We ran HSE06 on the (001) surface of Sc3Ag2Ga4 (C2/m) (14.5 Å film) and found that its density of states N(E) averaged over approximately EF ± 0.2 eV is 0.332 states/eV per atom.